DFT results

Q: What does r2SCAN ΔSCF give for an O atom (neighbours In at 2.12 Å (which has 4 O), In at 2.13 Å (5 O), In at 2.16 Å (5 O), Zn at 2.29 Å (4 O); 2.56 Å from the defect) at interstitial H (charge -1; as H on metal; nearest metals Zn at 1.6 Å, In at 2.0 Å, Zn at 3.2 Å, Zn at 3.3 Å and In at 3.7 Å) in amorphous InGaZnO4 of low density (5.53 g/cm³) (remark: not checked against measurements; a learned potential made the glass; usually not the lowest form at this charge; without the cell's charged background, about 0.2 eV higher per unit of positive charge)?
A: The XPS chemical shift ΔE$_{b}$ of the O 1s level relative to its mean in the defect-free film is -0.83 eV.